Computed values

We ran r²SCAN on Lu3Ni6Si2 (lutetium nickel silicide) (space group #229) and found that its ρ is 9.78 g/cm³, its energy relative to competing phases is -17 meV atom⁻¹, its cohesive energy Ec is 5.25 eV atom⁻¹ and its DOS at the Fermi level is 0.27 per eV per atom. We ran r²SCAN on the Ce-Ni-Zn compound Ce2Ni3Zn14 (space group #166) and found that its ρ is 7.89 g/cm³, its cohesive energy Ec is 2.55 eV atom⁻¹ and its DOS at the Fermi level is 0.50 per eV per atom. When AlSbSiO6 (space group #149) is calculated with r²SCAN, the ρ is 5.54 g/cm³, the energy relative to competing phases is 87 meV atom⁻¹ and the cohesive energy Ec is 5.56 eV atom⁻¹. When LiLaMgSb2 (lithium lanthanum magnesium antimonide) (space group #156) is calculated with r²SCAN, the ρ is 4.78 g/cm³, the energy relative to competing phases is 11 meV atom⁻¹ and the cohesive energy Ec is 3.49 eV atom⁻¹. We ran r²SCAN+U+rVV10 on O'3-NaNiO2 (space group C2/m) and found that its ρ is 4.86 g/cm³ and its energy relative to competing phases is -27 meV atom⁻¹. Experiment gives NaNiO2 (C2/m) a density of 4.72 g/cm³ (monoclinic low-temperature form). When Mo3S4 (molybdenum sulfide) (space group #176) is calculated with r²SCAN, the ρ is 5.37 g/cm³, the energy relative to competing phases is 109 meV atom⁻¹, the cohesive energy Ec is 4.83 eV atom⁻¹ and the DOS at the Fermi level is 0.40 per eV per atom. Measurements on Mo3S4 (R-3) find a density of 5.2 g/cm³ (X-ray density from lattice parameters). We ran r²SCAN on KNaPtAs2 (potassium sodium platinum arsenide) (space group #14) and found that its ρ is 6.23 g/cm³, its energy relative to competing phases is 31 meV atom⁻¹ and its cohesive energy Ec is 3.27 eV atom⁻¹. We ran r²SCAN on CuCoF6 (copper cobalt fluoride) (space group #14) and found that its ρ is 4.27 g/cm³, its energy relative to competing phases is -22 meV atom⁻¹ and its cohesive energy Ec is 3.65 eV atom⁻¹.